Calculated properties

(-111)-oriented monoclinic HfO<sub>2</sub> after surface hydroxylation (2.3 × 10¹⁴ terminal and 2.3 × 10¹⁴ bridging OH groups/cm²), C atom (in C4H10O3P; bonded to 2 H and 2 C; one of 2 alike) of reacted BuPO3H2 (split into C4H10O3P (on Hf) and H (on O)), surface coverage 0.76 nm⁻² by r2SCAN ΔSCF on r2SCAN+rVV10 geometries (remark: not checked against measurements; other products may be lower) => core-level C 1s binding-energy shift (relative to C bonded to 2 H and 2 C in gaseous BuPO3H2, a mean over 2 such atoms) -0.27 eV, initial-state part of the C 1s shift (relative to C bonded to 2 H and 2 C in gaseous BuPO3H2, a mean over 2 such atoms) 0.44 eV, final-state (screening) part of the C 1s shift (relative to C bonded to 2 H and 2 C in gaseous BuPO3H2, a mean over 2 such atoms) -0.71 eV
Sn at the grain boundary of a Σ7 (321)[-111] symmetric tilt bicrystal of bcc Mo, replacing Mo, 5.38 solute atoms per nm² by PBEsol + Landauer transport (remark: the same calculation in r2SCAN missed its lab check on pure metals' clean boundaries; the solute changed the boundary's structure; may not be converged) => excess specific resistance relative to the clean boundary 0.324 fΩ m², Sharvin-corrected specific resistance 1.06 fΩ m², ⟨R⟩, average electron reflection probability 56.7 %, Landauer G/A 0.5336 ×10¹⁵ S/m²
gaseous PbCl4, name: lead tetrachloride by G0W0@ωB97X-D3(BJ)//ωB97X-D3(BJ) => BE of occupied level 1 (levels counted from the highest, degeneracies grouped) 12.4 eV
monoclinic P21/c ZrO<sub>2</sub> with 1.56% anion-site C doping and 1.56% of O sites vacant for charge compensation, relaxed lattice, Zr<sub>32</sub>CO<sub>62</sub> simulation cell by r2SCAN+rVV10 => monoclinic angle β 99.4 deg, average volume per cation 35.25 Å3
three-step thermal ALD of ruthenium on the Ru(10-11) surface with a Ru(C<sub>6</sub>H<sub>6</sub>)(1,3-CHD)–O<sub>3</sub>–H<sub>2</sub> pulse sequence, doses: 10 Pa for 2 s then 100 Pa for 10 s then 100 Pa for 10 s, with 5 s purges, chd: 1,3-cyclohexadiene by a mean-field microkinetic model on optB88-vdW//rev-vdW-DF2 (worse than guessing on published processes) (remark: this model missed its lab check; the model has no sink for the precursor's carbon, so any that stays limits growth; no sign that the precursor is stable; saturation is unsure, as dense layers rebuild the surface; the window has gaps) => upper bound of the ALD temperature window, 50–400 °C scan 400 °C
the transition state of the gas-phase protolysis TaH2Cp2(OH) + H2O → TaHCp2(OH)2 + H2, singlet path by ωB97X-D3(BJ) => forming-bond distance r(H–H) 0.98 angstrom, Mayer bond order (MBO) of the H–H bond being formed 0.42
amorphous indium gallium zinc oxide with an atomic ratio of In:Ga:Zn = 3:2:1, O atom (bonded to 2 In, 1 Ga and 1 Zn; to 1 In, 1 Ga and 1 Zn without the defect; 3.84 Å from the defect) at an O vacancy (charge 0; the missing O was bonded to 1 In, 1 Ga and 1 Zn; nearest metals In at 1.8 Å, Ga at 2.5 Å, Zn at 2.6 Å, Zn at 2.7 Å and In at 3.3 Å) by LAK on r2SCAN geometries (remark: such values missed their lab check; a learned potential made the glass; it may ionize in a larger cell) => ¹⁷O C_Q -3.98 MHz
pristine (111) facet of Ni, ordered monolayer of the sulfonic acid C4H10O3S (R-SO3H → RSO3* + ½ H2, R = butyl), surface density 3.85 molecules per nm², 1 in each cell by BEEF-vdW on rev-vdW-DF2 geometries (remark: not checked against measurements; uncertain by about 0.2 μB) => adsorption-induced change in the spin magnetic moment of the ferromagnetic slab 0.2 μB per molecule
am-InGaZnO<sub>4</sub>, In atom (bonded to 5 O and 1 H; to 5 O without the defect; 1.96 Å from the defect) at an O vacancy holding two H (charge 0; as one H on metal and a hydroxyl; the missing O was bonded to 3 In; nearest metals In at 2.0 Å, In at 2.2 Å, In at 2.3 Å, Zn at 3.0 Å and In at 3.2 Å) by HSE06 on r2SCAN geometries (remark: such values missed their lab check, which had only other elements; a learned potential made the glass; includes a lasting rearrangement of the glass) => ¹¹⁵In quadrupolar coupling constant C_Q 197 MHz
ZnO, layered hexagonal, buckling suppressed by constraint, Cd dopant on 25% of cation sites, ε<sub>xx</sub> = ε<sub>yy</sub> = +1% referred to the wurtzite phase's (0001) plane, one SQS realization, Zn<sub>36</sub>Cd<sub>12</sub>O<sub>48</sub> by LDA (remark: not checked against measurements) => ΔE relative to the wurtzite film 196.7 meV per formula unit
pristine (111) facet of Al, ordered monolayer of the phosphonic acid C7H9O3P (R-PO(OH)2 → RPO3H* + ½ H2, R = benzyl), surface density 3.63 molecules per nm², 1 in each cell by optB88-vdW on rev-vdW-DF2 geometries (remark: this kind of calculation missed its lab check; such changes were mostly too negative; noisy by about 0.05 eV; a thicker slab binds a little more weakly) => work function change upon coating -1.46 eV
substrate-free Hf<sub>0.5</sub>Zr<sub>0.5</sub>O<sub>2</sub> film 4 cation layers thick, cut parallel to the (001) plane of the tetragonal P42/nmc crystal, orientation referred to a 3.6 × 3.6 × 5.2 Å cell, alternate Hf and Zr planes, in-plane dimensions relaxed with areas kept as cut, clean slab by one-shot HSE06 on r2SCAN+rVV10 orbitals and geometries (remark: not checked against measurements; the film left that phase as it relaxed, and what it became depends on the search) => surface excess energy per unit area relative to the parent crystal, averaged over both sides 0.660 J m⁻², ΔE vs. bulk monoclinic (P21/c) 389.5 meV per cation